First-principles data

PBEsol predicts that a Ge dopant on a C site in 4H-SiC (4H polytype, hexagonal (h) C site, charge +2, 2 unpaired electrons) (remark: its small supercell probably lowers the symmetry; rough, as its electronic state depends on the k-points; the force constants are rough; sensitive to a small gap between the defect's levels) has a Ge–Si stretching force constant for the nearest Si atom of 11.7 eV/Å², a k_stretch(Ge–Si) for the 2nd closest Si atom to Ge of 10.5 eV/Å², a k_stretch(Ge–Si) for the 3rd nearest Si of 11.5 eV/Å² and a spring constant along the line from germanium to the 4th closest silicon atom of 8.6 eV/Å².